rev-vdW-DF2//r²SCAN+rVV10 run on amorphous HfO2 with 6.7 OH per nm², reaction Hf(NMe2)4 → HfC8H24N4(H)* (in which the surface's O-H bond parts, with what it took from the surface in brackets; Hf(NMe2)4 = tetrakis(dimethylamido)hafnium) at a full inhibitor layer of 1-hexyne (bound by BuCCH + OH* → C6H9* + H2O; 5.0 per nm²), less one molecule per cell,, 1.19 nm² cell (remark: not checked against measurements; one patch of a glass that a learned potential made) finished: reaction energy from the separated reactants to the adsorbed products = -0.58 eV